* clean a-InGaZnO4, band of the rock of CH3 bonded to two Zn (mixed with the motion of the slab's own bonds; the lower in wavenumber of 2 such; one mode per cell) at the reacting site after the step AlMe2* → AlMe* + Me* (earlier: AlMe3 monomer dissociates at its bond to Me), simulation cell of 1.2 nm²: r2SCAN+rVV10 (remark: one small patch, and a learned potential made the glass; the product may have lower forms) contrib. of named motion to band 48 %
* bare wurtzite ZnO(10-10), surface O atom (bonded to 3 Zn, and to Ga of the adsorbate; 0.1 Å above the adsorbate-free surface's top heavy atom; one of 2 alike) beside the adsorbed product of the step GaMe3 → GaMe2* + Me*, coverage 0.75 per nm²: r2SCAN+rVV10 (remark: the product may have lower forms) d_min(O–Zn) 1.96 Å, longest O–Zn bond length 2.09 Å, oxygen–gallium bond distance to the adsorbate 1.98 Å